Computed values

[DD-PBE0 on HSE06 geometries] theta-Al2O3 (C2/m), Hf on Al's site next to N on O's site, charge -1, spin 1/2, on the Al site with 6 O at a mean 1.93 Å and the O site with 4 Al at a mean 1.93 Å, about Cs symmetry, nucleus: Al with 4 O at 1.75 to 1.80 Å, 2.98 Å from the atom with the most spin, mean of 2 alike: ²⁷Al nuclear quadrupole coupling constant (NQCC) = -5.60 MHz, net spin within the atom's Voronoi cell = 0.117 electrons
[r2SCAN on HSE06 geometries] AlN (aluminum nitride), Ge_Al-Ti_Al complex, charge +1, spin 1/2, about Cs symmetry, nucleus: Al with 4 N at 1.85 to 1.94 Å, 3.19 Å from the atom with the most spin, mean of 2 alike: ²⁷Al nuclear quadrupole coupling constant (NQCC) = 5.61 MHz, net spin within the atom's Voronoi cell = 0.006 electrons